Computed values

GGA-PBEsol gives Cd3ZnSeTe3 [P3m1] (remark: without LO-TO splitting) a highest-frequency Γ mode without LO–TO splitting of 191 cm-1.
r²SCAN predicts that Fe5Pt4Pd [Pmmm] has a magnetic moment per atom of 1.74 μ_B/atom.
TPSS predicts that Pb2TiRuO6 [P4/mmm] (remark: doubtful: it includes the strain energy of another functional's geometry) has a formation enthalpy of -1.70 eV per atom.
r²SCAN predicts that PdHg2 [C2/m] has an electronic density of states near the Fermi level (within about 0.2 eV) of 0.321 states/eV per atom.